First-principles data

When a neutral aluminum vacancy (VAl) (13-fold site) in Ir3Al4 (space group R-3m) (28-atom cell) is calculated with rev-vdW-DF2, the density of states within about 0.4 eV of the Fermi level is 0.428 states/eV per atom.
We ran PET-OMat-S (machine-learned potential) on Ta5VSi2 (space group P-4m2) and found that its shear modulus (Hill average) is 78.06 GPa, its Young's modulus (Hill average) is 205.8 GPa, its highest zone-centre vibration of the computed cell is 285.4 cm⁻¹, its Poisson's ratio (Hill average) is 0.318, its longitudinal speed of sound in a polycrystal is 4.764 km/s and its transverse speed of sound in a polycrystal is 2.460 km/s.
When a BaRu2O6(100) slab (space group Pbam) (9.0 Å film) is calculated with r²SCAN, the work function is 4.8 eV.
When an In2GaP2As(010) slab (space group Cm) (6.1 Å film) is calculated with SCAN+rVV10, the electron affinity is 4.6 eV.
We ran PBEsol+SOC on a CoPt3(110) slab (space group Pmmm) (8.8 Å film) and found that its net moment is 0.7 μB/atom.
We ran PBEsol on arsenic at the magnesium position (AsMg) in karrooite (MgTi2O5) (space group Cmcm) (1 in 6) (remark: doubtful: the moment doesn't fit the electron count, so bands are partly filled on this k-mesh) and found that its net spin moment of the cell is 0.715 μB and its largest spin moment on one atom is 0.072 μB.
When a Ti3Cu4Al2(11-20) slab (space group P-3m1) (6.4 Å film) is calculated with HSE06, the computed band gap is 0.0 eV.
When a Zn6S5Se(100) slab (space group C2) (17.2 Å film) is calculated with PET-OMat-S (machine-learned potential), the surface energy is 0.4 J/m2.